Simulation summary

LuIn<sub>2</sub>GaN<sub>4</sub> [P3m1] / r2SCAN / volume 14.8 Å³ per atom